r²SCAN run on MgAuGa in P-62m finished: closest Au–Ga contact distance = 2.66 Å, closest Mg–Au contact distance = 2.81 Å
r²SCAN run on AlGa2Pd4Sc in R-3m finished: closest Pd–Al contact distance = 2.52 Å, closest Pd–Ga contact distance = 2.62 Å, closest Sc–Pd contact distance = 2.77 Å
r²SCAN run on Y2Co2Zn in C2/c finished: shortest Co–Co distance = 2.23 Å, closest Co–Zn contact distance = 2.57 Å, closest Y–Co contact distance = 2.87 Å
r²SCAN run on Ag9BiIn2 in P4/mmm finished: closest Ag–In contact distance = 2.94 Å, shortest Ag–Ag distance = 2.96 Å, closest Ag–Bi contact distance = 2.98 Å
r²SCAN run on Al3Sc2Ti in P6_3/mmc finished: shortest Al–Al distance = 2.67 Å, closest Ti–Al contact distance = 2.71 Å, closest Sc–Al contact distance = 3.03 Å
r²SCAN run on La6AuZn in I4/mmm finished: closest La–Au contact distance = 3.26 Å, closest La–Zn contact distance = 3.26 Å, shortest La–La distance = 3.64 Å
r²SCAN run on N6Ta3Zr in P2_1/m finished: closest Ta–N contact distance = 2.02 Å, closest Zr–N contact distance = 2.28 Å
r²SCAN+rVV10 run on AsPSb2Th4 in P2/m finished: closest Th–P contact distance = 2.91 Å, closest Th–As contact distance = 2.97 Å, closest Th–Sb contact distance = 3.17 Å
r²SCAN run on F6INa in R-3 finished: closest I–F contact distance = 2.00 Å, closest Na–F contact distance = 2.28 Å
r²SCAN run on BeCa3N2O in P4/mmm finished: closest Be–N contact distance = 1.54 Å, closest Ca–O contact distance = 2.29 Å
r²SCAN run on Cu6Ga4Sr in P-6m2 finished: closest Cu–Ga contact distance = 2.47 Å, closest Sr–Ga contact distance = 3.15 Å
r²SCAN run on Al2Au2CaSr in P-3m1 finished: closest Au–Al contact distance = 2.62 Å, closest Ca–Al contact distance = 3.14 Å, closest Sr–Au contact distance = 3.46 Å
r²SCAN run on Mg3PtGa in P21/c finished: closest Pt–Ga contact distance = 2.56 Å, closest Mg–Pt contact distance = 2.61 Å
r²SCAN run on AuNNb2Ti in P4/mmm finished: closest Ti–N contact distance = 2.07 Å, closest Nb–N contact distance = 2.12 Å, closest Nb–Au contact distance = 2.96 Å
r²SCAN+rVV10 run on MnSe (manganese selenide) in P4/nmm finished: closest Mn–Se contact distance = 2.53 Å
r²SCAN run on Ba6Zn5 in Immm finished: closest Ba–Zn contact distance = 3.44 Å
r²SCAN run on ScSeTeY in R3m finished: closest Sc–Se contact distance = 2.75 Å, closest Y–Se contact distance = 2.82 Å, closest Sc–Te contact distance = 3.03 Å
r²SCAN run on IrTeY4 in Pnma finished: closest Y–Ir contact distance = 2.88 Å, closest Y–Te contact distance = 3.17 Å
r²SCAN run on Th2Zn17 in R-3m finished: shortest Zn–Zn distance = 2.56 Å, closest Th–Zn contact distance = 3.13 Å
r²SCAN run on CdNa2S4Si in I-4 finished: closest Si–S contact distance = 2.13 Å, closest Cd–S contact distance = 2.53 Å, closest Na–S contact distance = 2.70 Å
r²SCAN run on AuLa2Si in P2_1/m finished: closest Au–Si contact distance = 2.80 Å, closest La–Au contact distance = 3.16 Å, closest La–Si contact distance = 3.18 Å
r²SCAN+rVV10 run on Bi2Cs2K2Zn in R-3m finished: closest Zn–Bi contact distance = 2.55 Å, closest K–Bi contact distance = 3.50 Å, closest Cs–Zn contact distance = 3.82 Å
r²SCAN+rVV10 run on NaCmSe2 in R-3m finished: minimum Cm–Se interatomic distance = 2.92 Å, closest Na–Se contact distance = 3.02 Å
r²SCAN run on Ni4P4Ti3 in Pm finished: closest Ni–P contact distance = 2.22 Å, closest Ti–P contact distance = 2.41 Å
r²SCAN+rVV10 run on NpS6Tl3Y2 in C2/m finished: closest Y–S contact distance = 2.75 Å, closest Np–S contact distance = 2.80 Å, closest Tl–S contact distance = 3.19 Å
r²SCAN run on AlCr2S6V in R3 finished: closest Al–S contact distance = 2.38 Å, closest Cr–S contact distance = 2.39 Å, closest V–S contact distance = 2.42 Å
r²SCAN run on LaY2Cu2Al7 in R-3m finished: closest Cu–Al contact distance = 2.56 Å, shortest Al–Al distance = 2.72 Å, closest La–Cu contact distance = 3.19 Å, closest Y–Al contact distance = 3.20 Å
r²SCAN run on CaNiPd in Imma finished: shortest Ni–Ni distance = 2.53 Å, closest Ni–Pd contact distance = 2.61 Å, closest Ca–Ni contact distance = 3.00 Å
r²SCAN+rVV10 run on Ba2P4SrZn2 in C2/m finished: shortest P–P distance = 2.26 Å, closest Zn–P contact distance = 2.49 Å, closest Sr–P contact distance = 3.02 Å, closest Ba–P contact distance = 3.27 Å
r²SCAN run on Al3Cu2Fe in Cmmm finished: closest Fe–Al contact distance = 2.49 Å, closest Cu–Al contact distance = 2.51 Å
r²SCAN run on Au8Cu3Zn2 in Cmmm finished: closest Au–Zn contact distance = 2.64 Å, closest Cu–Au contact distance = 2.66 Å
r²SCAN run on GdPdZn in P-62m finished: closest Pd–Zn contact distance = 2.64 Å, closest Gd–Pd contact distance = 2.94 Å